HSE06 on r2SCAN geometries predicts that an O atom (neighbours Zn at 2.01 Å (which has 4 O), Zn at 2.07 Å (4 O), In at 2.10 Å (4 O), In at 2.11 Å (5 O); 3.06 Å from the defect) at an O vacancy (charge +1; the missing O was bonded to 1 In and 3 Zn; nearest metals Zn at 1.9 Å, In at 1.9 Å, Zn at 2.3 Å, Zn at 2.5 Å and Zn at 3.5 Å) in amorphous In-Ga-Zn oxide (In:Ga:Zn = 1:1:2) (remark: a learned potential made the glass; this form is never the stable one in HSE06) has a net s spin on the atom (in its PAW sphere) of 0.007 electrons and a net p spin on the atom (in its PAW sphere) of 0.071 electrons.